Simulation summary

With r²SCAN+U, we obtain for Cl₆NpRb₂ [Fm-3m, cubic] a Rb-site V_zz of 0.00 ×10²¹ V/m², a Np-site V_zz of 0.00 ×10²¹ V/m², a Cl-site V_zz of 2.69 ×10²¹ V/m², a η of the EFG at Cl of 0.00, a magnitude of the Cl quadrupole coupling constant of 5.32 MHz and a highest NQR transition frequency for Cl of 2.66 MHz.
Calculations on AgCaGa [Pnma, orthorhombic] with r2SCAN yield a Ca-site V_zz of 0.69 ×10²¹ V/m², a η of the EFG at Ca of 0.56, a magnitude of the Ca quadrupole coupling constant of 0.685 MHz, a highest NQR transition frequency for Ca of 0.142 MHz, an Ag-site V_zz of 6.83 ×10²¹ V/m² and a η of the EFG at Ag of 0.37.